- Na6CaO4 in P63mc: HSE06 calculated lowest direct bandgap 3.64 eV, calculated band gap with SOC 3.61 eV
- K3CeAc3O8 in R-3m: r2SCAN energy separation between the two highest valence bands 0.00 eV
- Ag2SnF7 in C2/c: r2SCAN elastic stiffness constant C44 13.4 GPa, elastic stiffness constant C55 19.8 GPa, elastic stiffness constant C66 28.9 GPa, elastic stiffness constant C15 12.9 GPa, elastic stiffness constant C25 6.8 GPa, elastic stiffness constant C35 5.2 GPa
- Sr2AlSn3 in Cm: r2SCAN Al 3p orbital occupancy per atom 2.3, centroid of the occupied Al 3p PDOS (EF = 0) -3.18 eV, Sn 5s orbital occupancy per atom 1.6, centroid of the occupied Sn 5s PDOS (EF = 0) -7.43 eV, Sn 5p orbital occupancy per atom 3.1, centroid of the occupied Sn 5p PDOS (EF = 0) -2.68 eV
- WRuIr2 in Cmcm: r2SCAN plasma energy 4.80 eV, root mean square (RMS) electron velocity on the Fermi surface 5.72 ×10⁵ m/s, λ × ρ0 13.2 ×10⁻¹⁶ Ω m², smallest principal plasma frequency 4.64 eV, plasma frequency along the direction where it is highest 5.10 eV, ρλ product along the best axis 11.1 ×10⁻¹⁶ Ω m²
- RbGeVBr6 in P312: r²SCAN+U+rVV10 effective density of states in the valence band at 300 K 2.2e+20 cm^-3, spacing between the uppermost valence band and the next one of like spin 0.58 eV, absolute VBM↑–VBM↓ separation 0.34 eV
- C12H32O22Yb2 in P-1: r²SCAN+rVV10 electron DOS effective mass 20 m_0, Nc at 300 K 2.2e+21 cm^-3, energy offset of the next same-spin conduction band 0.01 eV, absolute energy difference between the majority- and minority-spin conduction band edges 4.30 eV, valence band DOS mass 18 m_0, effective density of states in the valence band at 300 K 1.9e+21 cm^-3
- K3In(AsO4)2 in C2/m: r2SCAN hole effective mass along a direction 19° from [101] 1.7 m_0, effective mass of holes in the b direction 2.1 m_0, hole effective mass along a direction 10° from [10−1] 13 m_0